## WTaTb<sub>2</sub>C<sub>3</sub> in Cm
PET-OMat, Reuss's bound at 300 K, on a structure that the potential relaxed and DFT didn't results
K<sub>R</sub> (300 K, MLIP): 151.4 GPa

## NiMgN in P-6m2
a learned potential, Reuss's bound at 300 K, on a structure that the potential relaxed and DFT didn't results
K<sub>R</sub> (300 K, MLIP): 94.1 GPa

## Cu<sub>3</sub>TlTe<sub>3</sub> in Fmmm
a learned potential, Reuss's bound at 300 K, on a structure that the potential relaxed and DFT didn't results
K<sub>R</sub> (300 K, MLIP): 32.1 GPa

## PbPd<sub>2</sub>Ho in Fm-3m
a learned potential, Reuss's bound at 300 K, on a structure that the potential relaxed and DFT didn't results
K<sub>R</sub> (300 K, MLIP): 109.2 GPa

## Bi<sub>3</sub>Zr<sub>5</sub>As in P6<sub>3</sub>/mcm
a learned potential, Reuss's bound at 300 K, on a structure that the potential relaxed and DFT didn't results
K<sub>R</sub> (300 K, MLIP): 101.8 GPa

## inverse perovskite Dy3InN
a learned potential, Reuss's bound at 300 K, on a structure that the potential relaxed and DFT didn't results
K<sub>R</sub> (300 K, MLIP): 93.8 GPa

## Hf2BN in R-3m
PET-OMAD, Reuss's bound at 300 K (on a structure that the potential relaxed and DFT didn't) results
K<sub>R</sub> (300 K, MLIP): 200 GPa

## Ga<sub>5</sub>Si<sub>11</sub>As<sub>4</sub> in P-4m2
a learned potential, Reuss's bound at 300 K, on a structure that the potential relaxed and DFT didn't results
K<sub>R</sub> (300 K, MLIP): 84.8 GPa